Simulation summary

## Cu2Zn3S4 (P41212, no. 92)
r2SCAN+rVV10 results
net magnetic moment μ: 0.0 μB per atom

## NbW3O8 (Imm2, no. 44)
r2SCAN+U results
compression modulus: 244 GPa